Formula; Space group; System; Method; Remark; ⁷³Ge Fermi contact hyperfine interaction [MHz]; Anisotropic ⁷³Ge hyperfine coupling constant b (A∥ = a + 2b) [MHz]
diamond-cubic Ge; -; substitutional Co atom, at the measured lattice, charge -2, spin 3/2, about Td symmetry, nucleus: Ge with 4 Ge at 2.45 to 2.46 Å, 8.01 Å from the atom with the most spin, mean of 12 alike; HSE; the isotropic part lacks core polarization; -1.29; -0.07
α-quartz GeO2; -; complex formed by an Y substitutional on Ge and a P substitutional on Ge, charge +1, spin 1/2, about C1 symmetry, nucleus: Ge with 4 O at 1.71 to 1.77 Å, 4.04 Å from the atom with the most spin; DD-PBE0 on HSE06 geometries; "a lower, rearranged state exists; the isotropic part lacks core polarization"; 0.78; -0.05
zinc-blende SiGe; F-43m; B on Ge's site next to interstitial F, an ordered alloy, charge -1, spin 1/2, about Cs symmetry, nucleus: Ge with 1 F at 2.24 Å and 3 Si at 2.35 to 2.36 Å, with the most spin; r²SCAN on HSE06 geometries; "this charge is never the stable one; probably depends on the cell's size; the isotropic part lacks core polarization"; -61.9; -16.1